DFT results

Crystal	System	Method	Remark	Result
a parallel bilayer of WS2 sliding from AbA BcB to AbA CaC stacking	at -4% biaxial strain, sites lettered from the bottom, anions in capitals	LDA	not checked against measurements	lattice constant (fixed at the monolayer value under this strain) 3.006 Å; Δ(V_vac,top − V_vac,bottom) 119.1 mV; out-of-plane 2D switchable polarisation (magnitude of ΔPz/2) 0.527 pC/m; sliding barrier ΔE 14.52 meV per unit cell; energy barrier per unit area for interlayer sliding 1.856 meV/Å^2; critical shear stress for interlayer sliding 548 MPa
HfO2	oxygen recoil atom, monoclinic baddeleyite structure, axes a < b < c, β = 99°, bonded to 4 Hf, 192-atom cell at 0 K, kicked along [1 0.07 0.37], 61° from pointing at a bonded neighbour, on a line that passes 0.9 Å from the O atom 2.8 Å ahead, one trajectory after a recoil of 27.1 eV	r²SCAN molecular dynamics	-	distance between the recoiling atom and its original site 311.8 fs into the recoil 3.49 Å; distance between the recoiling atom and its original site 469.3 fs into the recoil 3.59 Å